Formula & System & Method & Remark & Result \\
\hline
zinc-blende BP & interstitial silicon, electrically neutral & r2SCAN + T-matrix and Boltzmann transport & this method missed its lab check & defect concentration for a 10% reduction in lattice thermal conductivity at room temperature 1.8e+18 cm^-3; defect concentration for a 50% reduction in lattice thermal conductivity at room temperature 3.4e+19 cm^-3 \\
Ge & gallium–vacancy pair, overall spin moment 1 μB when the defect charge is -2, 0 μB when it is -3 & DD-r2SCAN & depends on the cell's size & mass-weighted displacement ΔQ between charge states -2 and -3 1.93 amu^½ Å; max. atomic displacement, -2/-3 0.09 Å \\
TiN(111) covered by 2/3 ML O + 1/3 ML OH, both on the N sites that continue the bulk lattice & surface Ti atom (bonded to 3 O, and to 2 O of the adsorbate; 0.8 Å above the adsorbate-free surface's top heavy atom) beside intact adsorbed O2, coverage 1.08 × 10¹⁴ cm⁻² & r2SCAN+rVV10 & an idealized termination; at best metastable, as a reacted form is lower; a bond of the surface opens & shortest Ti–O bond length 1.87 Å; largest bond length d(Ti–O) 2.11 Å; closest Ti–O contact distance to the adsorbate 1.81 Å; d$_{max}$(Ti–O) to the adsorbate 1.84 Å \\
the gas-phase reaction ZnMe(OiPr) → Zn(OiPr) + Me & - & a collision-limit estimate on PBE0-D3(BJ) & not checked against measurements & upper-limit estimate of log10(k$_∞$ / s⁻¹) at T = 200 °C -15.9; upper-limit estimate of log10(k$_∞$ / s⁻¹) at T = 300 °C -10.0; upper-limit estimate of log10(k$_∞$ / s⁻¹) at T = 400 °C -5.8 \\